Calculated properties

Within HSE06, an interstitial N atom in monoclinic hafnia (spin magnetic moments of 0 and 1 μB in charge states +1 and 0, respectively, metastable in charge state 0) (remark: depends on the cell's size; such energies were too low in their lab check) is found to have a vertical photoionization energy for electron emission from charge state 0 of 1.13 eV.